DFT results

Crystal	Space group	System	Theory	Result
rhombohedral lithium niobium oxide LiNbO₂(0001) slab	R3m, #160	terminated by half a plane of Li over O	r2SCAN	mean surface energy 1.20 J/m²; mean tensile surface stress averaged over directions -1.0 N/m
tetragonal calcium iron silicide CaFe₂Si₂(001) slab	I4/mmm, #139	terminated by Si over 2 Fe and, on the other side, terminated by Ca over Si	r2SCAN	mean surface energy 1.49 J/m²; mean tensile surface stress averaged over directions 0.6 N/m
monoclinic C₁₆H₁₄N₂O₄Pb(010) slab	C2/c, #15	terminated by 2 O over 2 H and, on the other side, terminated by 2 H over 2 H and C₂N₂	r²SCAN+rVV10	mean surface energy 0.22 J/m²; mean tensile surface stress averaged over directions 0.1 N/m
tetragonal Y₅ScMg₄ intermetallic	P4/mmm, #123	(100) facet, terminated by ScMg₄ over 5 Y and, on the other side, terminated by 5 Y over ScMg₄	r2SCAN	mean surface energy 1.02 J/m²; mean tensile surface stress averaged over directions 1.4 N/m
tetragonal Ba₈As₅Se(110) slab	I4̄, #82	terminated by half a plane of Se over Ba	r²SCAN+rVV10	mean surface energy 0.74 J/m²; mean tensile surface stress averaged over directions -0.1 N/m
SrVOSe2	C2/m	(001) surface, ending in SrSe over O and, on the other side, ending in Se over V	r2SCAN	mean surface energy 0.45 J/m²; mean tensile surface stress averaged over directions 1.1 N/m
Fe2P-type Pd₂Ge(112̄1) slab	-	terminated by Ge over Pd and, on the other side, terminated by 2 Ge over 2 Pd	r2SCAN	mean surface energy 1.27 J/m²; mean tensile surface stress averaged over directions 1.8 N/m
tetragonal yttrium palladium oxide YPd₂O₄(101) slab	I4₁/a, #88	terminated by O over YO and, on the other side, terminated by O over O and 3 Pd	r2SCAN	mean surface energy 1.62 J/m²; mean tensile surface stress averaged over directions 0.4 N/m
skutterudite PrFe₄Sb₁₂(111) slab	-	terminated by PrSb₃ (out of PrSb₆) over 3 Sb and, on the other side, terminated by 3 Sb (out of PrSb₆) over 3 Sb	r2SCAN	mean surface energy 0.84 J/m²; mean tensile surface stress averaged over directions 0.2 N/m
TiRh4Zn2Al	P4/mmm	(101) surface, ending in half a plane of Zn over 2 Rh	r2SCAN	mean surface energy 2.52 J/m²; mean tensile surface stress averaged over directions 2.2 N/m
Y6Co2Zn	Immm	(101) surface, ending in Zn over YCo and, on the other side, ending in YCo over 2 Y	r2SCAN	mean surface energy 1.16 J/m²; mean tensile surface stress averaged over directions 0.8 N/m
tetragonal erbium copper silicide ErCu₂Si₂(001) slab	I4/mmm, #139	terminated by Er over Si and, on the other side, terminated by Si over 2 Cu	r2SCAN	mean surface energy 2.05 J/m²; mean tensile surface stress averaged over directions -0.7 N/m
hexagonal strontium nickel germanide SrNi₃Ge₂(101̄1) slab	P6₃/mmc, #194	terminated by Ni over SrNi (out of SrNiGe) and Ge and, on the other side, terminated by Ge (out of SrNiGe) over Ni and Ni	r2SCAN	mean surface energy 1.49 J/m²; mean tensile surface stress averaged over directions 0.6 N/m
tetragonal Y₅Sb₄S(110) slab	I4/m, #87	terminated by Sb over Y and, on the other side, terminated by YSb over YSb	r²SCAN+rVV10	mean surface energy 1.02 J/m²; mean tensile surface stress averaged over directions 1.0 N/m
hexagonal YRh₅ intermetallic	P6/mmm, #191	(101̄0) facet, terminated by Rh over 2 Rh and, on the other side, terminated by YRh over Rh	r2SCAN	mean surface energy 1.92 J/m²; mean tensile surface stress averaged over directions 0.4 N/m
trigonal Ca₃Ga₃TaSi₂O₁₄(112̄0) slab	P321, #150	terminated by 2 Ca over 2 O and, on the other side, terminated by Ga over 2 O	r2SCAN	mean surface energy 1.41 J/m²; mean tensile surface stress averaged over directions -0.4 N/m
tetragonal palladium selenide PdSe(100) slab	P4₂/m, #84	terminated by Pd over 2 Se and, on the other side, terminated by 2 Se over Pd	r2SCAN	mean surface energy 0.84 J/m²; mean tensile surface stress averaged over directions 0.2 N/m
MnCoRhGa	F-43m	(111) surface, ending in half a plane of Co over Mn and, on the other side, ending in half a plane of Co over Ga	r2SCAN	mean surface energy 2.10 J/m²; mean tensile surface stress averaged over directions 1.5 N/m
orthorhombic manganese cobalt germanide Mn₂CoGe(001) slab	Imm2, #44	terminated by MnCo over MnGe and, on the other side, terminated by MnGe over MnCo	r2SCAN	mean surface energy 1.50 J/m²; mean tensile surface stress averaged over directions 1.1 N/m
cubic indium telluride InTe(111) slab	Fm3̄m, #225	terminated by In over Te and, on the other side, terminated by Te over In	r²SCAN+rVV10	mean surface energy 0.40 J/m²; mean tensile surface stress averaged over directions 1.2 N/m
MgSnSb2	I-42d	(101) surface, ending in half a plane of Sb over Mg, Sb and Sn	r²SCAN+rVV10	mean surface energy 0.63 J/m²; empty surface states below conduction bottom 0.44 eV; mean tensile surface stress averaged over directions 1.6 N/m
tetragonal barium copper silver phosphide BaCu₅AgP₂(100) slab	P4/mmm, #123	terminated by BaCu₂Ag over Cu₃P₂ and, on the other side, terminated by Cu₃P₂ over BaCu₂Ag	r2SCAN	mean surface energy 1.03 J/m²; mean tensile surface stress averaged over directions 0.7 N/m
tetragonal yttrium scandium aluminum carbide YSc₂AlC(100) slab	P4/mmm, #123	terminated by ScAl over YScC and, on the other side, terminated by YScC over ScAl	r2SCAN	mean surface energy 1.44 J/m²; mean tensile surface stress averaged over directions 0.9 N/m
SrRh2As2	I4/mmm	(001) surface, ending in Sr over As and, on the other side, ending in As over 2 Rh	r2SCAN	mean surface energy 0.71 J/m²; mean tensile surface stress averaged over directions 0.8 N/m
AgCd2InS4	I-42m	(110) surface, ending in Cd2S2 over AgInS2 and, on the other side, ending in AgInS2 over Cd2S2	r²SCAN+rVV10	mean surface energy 0.58 J/m²; mean tensile surface stress averaged over directions 0.3 N/m
triclinic In₅SnSb₃Te(11̄1) slab	P1, #1	terminated by 5 In over SnSb₃Te and, on the other side, terminated by SnSb₃Te over 5 In	r²SCAN+rVV10	mean surface energy 0.66 J/m²; mean tensile surface stress averaged over directions 0.3 N/m
hexagonal Zr₅Sn₃ intermetallic	P6₃/mcm, #193	(101̄1) facet, terminated by 2 Zr over Sn and, on the other side, terminated by Sn over Zr	r2SCAN	mean surface energy 1.72 J/m²; mean tensile surface stress averaged over directions 1.5 N/m
tetragonal Sc₄BBi₂(101) slab	I4/mmm, #139	terminated by Bi over Sc and, on the other side, terminated by Sc over ScB	r2SCAN	mean surface energy 1.17 J/m²; mean tensile surface stress averaged over directions 1.2 N/m
Dy3SnC	Pm-3m	(111) surface, ending in C over Dy3Sn and, on the other side, ending in Dy3Sn over C	r2SCAN	mean surface energy 1.64 J/m²; mean tensile surface stress averaged over directions 0.7 N/m
AgMg2GaSe4	I-42m	(110) surface, ending in AgGaSe2 over Se and, on the other side, ending in Se over 2 Mg	r²SCAN+rVV10	mean surface energy 0.56 J/m²; mean tensile surface stress averaged over directions 0.4 N/m
tetragonal ordered Cd₀.₇₅Zn₀.₂₅Te(110) slab	I4̄2m, #121	terminated by CdZnTe₂ over Te and, on the other side, terminated by Te over 2 Cd	r²SCAN+rVV10	mean surface energy 0.38 J/m²; mean tensile surface stress averaged over directions 0.3 N/m
monoclinic strontium cobalt ruthenium oxide Sr₃CoRuO₆(110) slab	C2/c, #15	terminated by Sr over O and, on the other side, terminated by O over Co	r²SCAN+U	mean surface energy 1.18 J/m²; filled surface states above valence top 0.17 eV; mean tensile surface stress averaged over directions 0.4 N/m